Calculated properties

## HfZrO4 in Cmmm, La_Hf
HSE06 results
off-center displacement of La (charge state +1): 0.45 angstrom